Calculated properties

When the (001) face of CdHgTe2 (space group Pnma, orthorhombic) (thickness t = 18.0 Å) is calculated with WC (remark: doubtful: it includes the strain energy of another functional's geometry), the surface energy σ is 0.03 J m-2. We ran PBEsol on a (10-10) thin film of ruthenium monoboride (about 12 Å thick, with gallium in place of the outermost boron) and found that its mean nearest-neighbor separation is 2.151 Å, its separation of the outermost nuclei along the surface normal is 12.55 Å and its nearest-neighbour distance from a substitution site to the rest of the slab is 2.511 Å. We ran HSE12 on the (11-20) face of La2Au6Al (space group P-3m1, trigonal) (thickness t = 9.4 Å) and found that its calculated bandgap is 0.00 eV. When Zr3CoGe2 (space group Pnma, orthorhombic) is calculated with PET-OMat-S (machine-learned potential), the bulk modulus K is 126 GPa. When BeZnSn2As4 (space group I-42m, tetragonal) is calculated with r²SCAN, the calculated bandgap is 0.47 eV. We ran r²SCAN on ScCoGa3 (space group Pm-3m, cubic) and found that its unit cell dimension a is 6.074 Å. When vanadium substituting for Ta in β-ditantalum nitride (1 of 18 replaced) is calculated with HSE06, the energy of substitution is 0.28 eV. We ran HSE12s on the (100) face of FePd2Ni5 (space group I4/mmm, tetragonal) (thickness t = 5.5 Å) and found that its density of states N(E) averaged over approximately E_F ± 0.2 eV is 0.275 states/eV per atom, its spin polarisation in the vicinity of the Fermi level is -8.45 % and its max. atomic spin moment m_s is 3.487 Bohr magnetons. We ran PBEsol on the (11-20) face of RbGeSbBr6 (space group P312, trigonal) (thickness t = 10.8 Å) and found that its mean nearest-neighbor separation is 2.740 Å, its slab thickness d between the centres of the outermost atoms is 9.815 Å and its closest atom–atom distance is 2.468 Å. When neutral Li_Zn (3-fold site) in LiZnBO3 (space group P-1, triclinic) (48-atom supercell, referenced to the pure elements) is calculated with PBEsol, the E_form is 0.48 eV. When neutral Zr_W in ZrV4W (space group F-43m, cubic) (24-atom supercell, referenced to the pure elements) is calculated with HSE06 (remark: doubtful: it includes the strain energy of another functional's geometry), the E_form is 0.85 eV. When Te_Ge in scheelite zirconium germanate (1 of 4 replaced) is calculated with HSE06 (remark: doubtful: it includes the strain energy of another functional's geometry), the energy of substitution is 4.44 eV. We ran HSE06 on neutral v_Hf in Ti2HfNb2C5 (space group R3m, rhombohedral) (40-atom supercell, referenced to the pure elements) (remark: doubtful: it includes the strain energy of another functional's geometry) and found that its E_form is 8.31 eV. We ran r2SCAN+D3(BJ)-ATM on a nanosheet of Ge2PtS2Te2 and found that its electron affinity χ is 4.95 eV. We ran vdW-DF-C09 on Ca2CuO3 (space group Immm) and found that its density of states N(E) averaged over approximately E_F ± 0.4 eV is 0.125 states/eV per atom. We ran MACE-MPA-0 (machine-learned potential) on MgHgSe2 (space group Cm, monoclinic) and found that its ΔH_f is -0.72 eV atom⁻¹. When Sb_Bi (site 2 of 2) in RbKSn2Bi2 (space group P3m1, trigonal) (1 of 8 replaced) is calculated with mBEEF (remark: doubtful: it includes the strain energy of another functional's geometry), the energy of substitution is -0.19 eV. We ran PBEsol on Co_Ti in D019 Ti3In (1 of 18 replaced) and found that its density of states N(E) averaged over approximately E_F ± 0.4 eV is 1.268 states/eV per atom, its spin polarisation in the vicinity of the Fermi level is 0.11 %, its total spin moment m_s of the cell is 2.183 Bohr magnetons and its max. atomic spin moment m_s is 1.266 Bohr magnetons. We ran HSE06 on Rb2ZrCl4Br2 (space group C2/m, monoclinic) and found that its unit cell dimension a is 13.19 Å, its unit cell dimension b is 7.432 Å, its c-axis length is 7.550 Å, its ρ is 3.111 g cm⁻³, its mean nearest-neighbor separation is 2.737 Å and its β angle of the conventional unit cell is 125.6 degrees. When Sn_Ta (site 2 of 2) in LaLuTa2O8 (space group P2, monoclinic) (1 of 4 replaced) is calculated with r²SCAN, the total spin moment m_s of the cell is 1 Bohr magnetons and the max. atomic spin moment m_s is 0.302 Bohr magnetons. We ran r²SCAN on Ga5AlP5Sb (space group Pmm2, orthorhombic) and found that its unit cell dimension a is 3.934 Å, its unit cell dimension b is 3.941 Å and its c-axis length is 16.72 Å. We ran HSE06 on neutral v_Si (site 2 of 2) in Cu2Si (space group P-62m, hexagonal) (27-atom simulation cell, Si-rich chemical potentials) (remark: doubtful: it includes the strain energy of another functional's geometry) and found that its E_form is -0.53 eV. When Hf_Ti in Ti2In5 (space group P4/mbm, tetragonal) (1 of 8 replaced) is calculated with PBEsol, the energy of substitution is 0.02 eV. When MgY4Ga3 (space group P4/mmm, tetragonal) is calculated with LDA, the density of states N(E) averaged over approximately E_F ± 0.4 eV is 0.592 states/eV per atom.